compound & case & theory & remark & average bond length for the stretching mode [Å] & longitudinal Cartesian force constant between the bonded atoms [eV/Å²] & H···O hydrogen-bond length [Å] \\
\hline
a-SiO$_2$ (4.1 OH/nm²) & band of the O-H stretch of hydrogen-bonded OH bonded to Si (one mode per cell) at the reacting site after the step O-H* + (O)2Hf(NEtMe)2* → (O)3Hf(NEtMe)* + HNEtMe (earlier: Hf(NEtMe)4 binds at O-H and loses NEtMe as HNEtMe, then the grafted group loses NEtMe as HNEtMe to another O-H), cell area 1.5 nm² & r²SCAN+rVV10 & one small patch, and a learned potential made the glass; the product may have lower forms & 0.973 & 44.8 & 1.94 \\